Simulation summary

According to SevenNet-0 (machine-learned potential), SrMgZnF6 (space group P312, trigonal) has a K_0 of 68 GPa. At the DFT (PBEsol) level, SrNi2Si2N (space group I4/mmm, tetragonal) shows a K_0 of 136 GPa. According to DFT (PBEsol), Ni3PdAu2Zn2 (space group Fmmm) has a K_0 of 182 GPa. According to PET-OMat-S (machine-learned potential), BaMgAgGa (space group R3m, rhombohedral) has a K_0 of 34 GPa.